Q: What does r2SCAN give for TiIrPtAl (I-4m2)?
A: The density of states at the Fermi level with spin-orbit coupling is 0.13 per eV per atom and the atomization energy per atom with SOC is 5.99 eV atom⁻¹.

Task: estimate the r2SCAN+rVV10 result for LaYScTe3 (P21/m).
Answer: magnetic moment 0.23 μB/atom

Task: estimate the r2SCAN result for MoMnP (P-62m).
Answer: Mo 4d PDOS at EF (states/eV/Mo atom) 0.66, Mn 3d PDOS at EF (states/eV/Mn atom) 0.54 and P 3p PDOS at EF (states/eV/P atom) 0.058

Q: What does r2SCAN give for Cu3NbSe2S2 (Cmm2)?
A: The nearest-neighbour bond length d(Nb–S) is 2.31 Å, the nearest-neighbour bond length d(Cu–S) is 2.33 Å and the nearest-neighbour bond length d(Nb–Se) is 2.44 Å.